Computed values

tetragonal CrTiWO<sub>6</sub> (#102) by r2SCAN+U -> 298 K rms displacement ⟨u_c²⟩^(1/2) of chromium atoms 0.051 Å, square root of the mean-square displacement (MSD) of Cr along an axis normal to c at 298 K 0.055 Å, 298 K rms displacement ⟨u_c²⟩^(1/2) of titanium atoms 0.066 Å, square root of the mean-square displacement (MSD) of Ti along an axis normal to c at 298 K 0.069 Å, 298 K rms displacement ⟨u_c²⟩^(1/2) of tungsten atoms 0.052 Å, square root of the mean-square displacement (MSD) of W along an axis normal to c at 298 K 0.056 Å
orthorhombic CoSc<sub>2</sub>IrO<sub>8</sub> (#65), at 300 K by r2SCAN+U -> phonon frequency below which 50% of the heat is carried 80 cm-1, phonon frequency below which 90% of the heat is carried 235 cm-1
triclinic SrCaYBiO<sub>6</sub> (#2) by r²SCAN -> root-mean-square displacement of strontium atoms along a at 298 K 0.083 Å, RMS atomic displacement (Sr, b axis, 298 K) 0.081 Å, 298 K rms displacement ⟨u_c²⟩^(1/2) of strontium atoms 0.082 Å, root-mean-square displacement of calcium atoms along a at 298 K 0.095 Å, RMS atomic displacement (Ca, b axis, 298 K) 0.089 Å, 298 K rms displacement ⟨u_c²⟩^(1/2) of calcium atoms 0.123 Å
monoclinic Sc<sub>6</sub>S<sub>5</sub> (#12) by r²SCAN -> T<sub>c</sub> using a Morel–Anderson pseudopotential μ* of 0.10 0.46 K, T<sub>c</sub> using a Morel–Anderson pseudopotential μ* of 0.16 0.00 K
orthorhombic Ba<sub>4</sub>MnRuO<sub>8</sub> (#65), Ba 3d level, reference: barium, in space group 229 by r²SCAN -> binding energy with respect to the top of the valence band 779.25 eV, chemical shift of the core level -1.25 eV, core-level shift in the initial-state approximation -2.83 eV, final-state contribution to the core-level shift 1.58 eV
hexagonal Sr<sub>6</sub>GaN<sub>5</sub> (#193) by r²SCAN -> slope of E<sub>g</sub>(T) at T = 300 K -0.32 meV/K, zero-point renormalisation (ZPR) of E<sub>g</sub> -175 meV, band gap renormalization at 300 K -226 meV, thermal shift of the energy gap on going from 0 to 300 K -51 meV, average electronic permittivity ε<sub>el</sub> 5.40
CdI2-type ZrTe<sub>2</sub> by r2SCAN+rVV10 -> (s<sub>11</sub> + s<sub>12</sub>) at T = 0 K 11.9 1/TPa, elastic compliance S<sub>13</sub> at 0 K -3.65 1/TPa, elastic compliance S<sub>33</sub> at 0 K 30.9 1/TPa
cubic Cu<sub>2</sub>MoO<sub>4</sub> (#227) by r²SCAN -> wavenumber of the highest-lying longitudinal polar phonon 748 cm-1
trigonal BiAlTeO<sub>6</sub> (#163), at 300 K by r²SCAN -> frequency below which phonons contribute 50% of κ<sub>L</sub> in 100 nm grains 98 cm-1, frequency below which phonons contribute 90% of κ<sub>L</sub> in 100 nm grains 347 cm-1
monoclinic Sr<sub>2</sub>BiScO<sub>6</sub> (#14) by r²SCAN -> wavenumber of the most intense infrared band 550 cm-1, absolute infrared intensity of the most intense band 1081 km/mol, summed IR intensity ΣI_IR 9245 km/mol, wavenumber of the highest-lying longitudinal polar phonon 677 cm-1
monoclinic NiS<sub>6</sub>F<sub>2</sub> (#12), at 300 K by r2SCAN+rVV10 -> lattice thermal conductivity along the a axis 2.9 W m⁻¹ K⁻¹, b-direction phonon thermal conductivity k<sub>ph</sub> 0.84 W m⁻¹ K⁻¹, κ<sub>lat</sub> (c axis) 0.62 W m⁻¹ K⁻¹
Ca2NF (Fd-3m) by r²SCAN -> slope of the CB edge energy vs. temperature at T = 300 K in a fixed cell -0.52 meV/K, conduction band edge shift due to zero-point motion in a fixed cell -160 meV, electron–phonon renormalisation of the conduction band minimum at 300 K with fixed lattice parameters -259 meV
triclinic Gd<sub>2</sub>Ge<sub>2</sub>O<sub>7</sub> (#1) by r2SCAN and HSE06 -> wavenumber of the most intense infrared band 677 cm-1, absolute infrared intensity of the most intense band 613 km/mol, summed IR intensity ΣI_IR 7581 km/mol, wavenumber of the highest-lying longitudinal polar phonon 866 cm-1
orthorhombic CaGe (#63) by r²SCAN -> ħω_ph at 50% of cumulative ρ(77 K) 14 meV
orthorhombic Ca<sub>3</sub>Al<sub>2</sub>Si<sub>2</sub> (#71), hole carriers by r2SCAN+SOC (remark: The undoped crystal's own electrons and holes change the coefficient by 10 μV/K or more up to 10²¹ per cm³ at 300 K, up to 10²¹ at 600 K and up to 10²¹ at 900 K, and the second set's often at heavier doping and lower temperature too. Those values, of which some even have their sign reversed, hang on the overlap, and on giving electrons and holes the same relaxation time. r2SCAN can close a real gap. HSE06 gives these bands no gap) -> Seebeck coefficient at 300 K and a carrier concentration of 1e+18 cm⁻³ 0 uV/K, Seebeck coefficient at 300 K and a carrier concentration of 1e+19 cm⁻³ 0 uV/K, Seebeck coefficient at 300 K and a carrier concentration of 1e+20 cm⁻³ -1 uV/K, Seebeck coefficient at 300 K and a carrier concentration of 1e+21 cm⁻³ -3 uV/K
scheelite-type LuVO4 (I41/a), at 300 K by r²SCAN -> median heat-carrier MFP 34 nm, thermal-conductivity-weighted median phonon group velocity 2.9 km/s, thermal-conductivity-weighted median phonon lifetime 9.9 ps